Computed values

Calculations on a vacancy of O next to a vacancy of O in HfSiO4 (I41/amd) (charge -1, spin 1/2, about C1 symmetry, nucleus: Hf with 6 O at 2.13 to 2.58 Å, with the most spin) with HSE06 (remark: this charge is never the stable one) yield a net spin on the atom (in its Voronoi cell) of 0.344 electrons, a net s spin on the atom (in its PAW sphere) of 0.002 electrons, a net p spin on the atom (in its PAW sphere) of 0.002 electrons and a net d spin on the atom (in its PAW sphere) of 0.266 electrons.
Calculations on the gas-phase dissociative electron attachment e⁻ + MoCp(OH)2 → Mo(OH)2 + Cp⁻ with ωB97M-V//ωB97X-D3(BJ) (remark: not checked against measurements; a ground state's spin is unsure) yield a thermochemical threshold energy at 0 K of 1.82 eV.
With scalar-relativistic r²SCAN, we obtain for the rubidium–cesium neutral-atom pair in isolation (for the lowest state found, signed by the polarity of the cesium end) a dipole moment (3.75 Å apart) of 1.32 D.
Calculations on the silicon–tellurium neutral-atom pair in isolation (ΔE = E_pair − ΣE_atom, lowest electronic state identified) with scalar-relativistic r²SCAN (remark: not checked against measurements) yield an interaction energy (0.25 Å apart) of 7760.4 eV, an interaction energy (0.3 Å apart) of 5177.4 eV, an interaction energy (0.35 Å apart) of 3585.8 eV, an interaction energy (0.4 Å apart) of 2527.0 eV, an interaction energy (0.45 Å apart) of 1828.2 eV and an interaction energy (0.5 Å apart) of 1359.5 eV.
Calculations on a Zn atom (bonded to 3 O; 2.52 Å from the defect) at interstitial H (charge -1; as a hydroxyl; nearest metals Zn at 2.5 Å, Zn at 2.5 Å, Zn at 3.2 Å, Ga at 3.6 Å and In at 3.6 Å) in low-density amorphous InGaZnO4 (4.75 g/cm³) with HSE06 on r²SCAN geometries (remark: such values missed their lab check; a learned potential made the glass; metals trap two of the electrons, and in HSE06 such forms are almost never as stable as charge +1) yield a quadrupole coupling C_Q of ⁶⁷Zn of 25.8 MHz.
Calculations on a full inhibitor layer of trimethylamine (bound by NMe3 → C3H8N* + ½ H2) on clean TiN(100) surface (A = 1.78 nm², θ = 2.8 molecules nm⁻²) with r²SCAN+rVV10 (remark: this method missed its lab check on layers' densities and losses; its electronic state is in doubt; this layer may not form) yield a mean reaction energy per molecule of -0.46 eV and a reaction energy of putting back the most weakly held molecule of -0.36 eV.
With PBEsol, we obtain for randomly placed Mo atoms on Hf sites in HfN (Fm-3m) (2.9 per 100 lattice sites, or 6% of the Hf sites) a density of 13.9 g/cm³ and a volume change from the perfect crystal with as many sites (uncertain by 0.5 points or more) of -0.6 %.
Calculations on an ordered monolayer of the amine C10H6F17N (R-NH2 → RNH2*, R = 1H,1H,2H,2H-perfluorodecyl) on bare anatase TiO2(101) slab (2.07 × 10¹⁴ molecules/cm², 2 per cell) with BEEF-vdW on rev-vdW-DF2 geometries (remark: this kind of calculation missed its lab check; such changes were mostly too negative) yield a change in work function on coating (the step in the vacuum level, with no band bending) of -1.20 eV.
Calculations on an N atom (in C2H5N; bonded to 2 C, and to 2 Mo of the surface) of the adsorbed product of the step NMe2* → MeN=CH2* + H* (earlier: NMe2 is adsorbed alone) on bare Mo(110) (coverage 0.89 per nm²) with r²SCAN ΔSCF on r²SCAN+rVV10 geometries (remark: not checked against measurements; the product may have lower forms) yield a core-level N 1s binding-energy shift (relative to N bonded to H and 2 C in gaseous HNMe2, after adding the adsorbate-free surface's work function) of -1.85 eV, an initial-state part of the N 1s shift (relative to N bonded to H and 2 C in gaseous HNMe2, after adding the adsorbate-free surface's work function) of 2.08 eV and a final-state (screening) part of the N 1s shift (relative to N bonded to H and 2 C in gaseous HNMe2, after adding the adsorbate-free surface's work function) of -3.93 eV.
With HSE06 on r²SCAN+rVV10 geometries, we obtain for the polar o-phase of ZrO2 (Pca2₁) (in-plane cell vectors of the polar phase's (001) plane scaled by +2% biaxial strain, own orientation of lowest energy) (remark: not checked against measurements) a calculated band gap of 5.41 eV.
With r²SCAN ΔSCF on r²SCAN+rVV10 geometries, we obtain for a C atom (bonded to O and 3 C) of intact adsorbed tBuOH on Ru(0001) with one hcp-bound O atom per four top-layer Ru atoms (2×2 periodicity) (adsorbed at a surface density of 0.99 × 10¹⁴ per cm²) (remark: its lab check passed, but had no case like this; the hole is probably overscreened in this small cell) a core-level C 1s binding energy (from the Fermi level, calibrated to one measured line) of 286.63 eV.
Calculations on the gas-phase reaction Ru(acac)3 → Ru(CH3C(O)CHCO)(acac)2 + CH3 (acac: acetylacetonate) with ωB97M(2)//PBE0-D3(BJ) (remark: not checked against measurements) yield a reaction enthalpy at 298 K of 249.5 kJ/mol.